{"compound": "CuSrTeF", "space_group": "P2_1/m", "method": "HSE06", "calculated band gap [eV]": 2.55}
{"compound": "IrCa2H6", "space_group": "Fm-3m", "method": "HSE06", "calculated band gap [eV]": 0.00}
{"compound": "Ba2PI", "space_group": "R-3m", "method": "HSE06", "calculated band gap [eV]": 1.98}
{"compound": "BeLiP", "space_group": "P4/nmm", "method": "HSE06", "calculated band gap [eV]": 1.77}